First-principles data

formula, space group, system, functional, result
α-silicon nitride, -, "O replacing N (site 2 of 4), 1 out of 16", DFT-PBE, unit-cell edge length a 7.904 angstrom; c lattice constant 5.662 angstrom; average distance from the dopant site to its 3 nearest neighbors 1.840 angstrom; atomic volume change ΔΩ/Ω0 1.477 %
YNi, -, "(001) film, about 11 Å thick, with Si for the outermost Ni", DFT-PBEsol, average distance from each atom to its closest neighbor 2.591 angstrom; thickness t measured between outermost atomic centres 9.457 angstrom; minimum distance d_min from a substitution site to any atom in the rest of the slab 2.307 angstrom
monoclinic Ga3Al3AsP5, No. 8, -, SevenNet-l3i5 (machine-learned potential), bulk modulus K 77 GPa
trigonal ordered Sn0.25Ge0.5625Si0.1875, No. 156, "In replacing Sn (site 1 of 4), In doping level: 25%", DFT-PBEsol, calculated energy separation between the highest filled and lowest empty states 0.000 eV